Computed values

SrZn2O3 [Immm] by r²SCANh, of the electrons alone, at long wavelengths -> birefringence Δn 0.037, index of refraction 1.979
Ga₃SiCN₃ [Pm] by r²SCAN, of the electrons alone, at long wavelengths -> birefringence Δn 0.046, index of refraction 2.366